DFT results

r2SCAN with spin-orbit coupling, ΔSCF scaled to measurement run on Mg4TeSe3 in R3m finished: E_abs(Sb³⁺, A band) = 2.01 eV
r2SCAN with spin-orbit coupling, ΔSCF scaled to measurement run on Mg2Ge3O8 in C2/m finished: E_abs(Sb³⁺, A band) = 3.49 eV, Eem(Sb³⁺) = 2.22 eV